Calculated properties

According to r2SCAN+rVV10, the band of the scissor of CH2 bonded to C and N (mixed with the antisymmetric deformation of CH3 bonded to C; one mode per cell) at the reacting site after the step Si-H* + Hf(NEtMe)4 → Si-NEtMe* + HfH(NEtMe)3 on H-terminated Si(100)-(2×1) (one H per dimer atom) (cell area 1.2 nm²) (remark: the product may have lower forms) has a harmonic vibrational frequency of 1458 1/cm. At the PBEsol at r2SCAN's lattice level, a vacancy of O next to interstitial H in alpha-quartz SiO2 (P3221) (charge -1, C1 symmetry, local vibrational mode: the highest of 2, mainly a stretch of Si-H) shows a harmonic frequency of 1909 1/cm.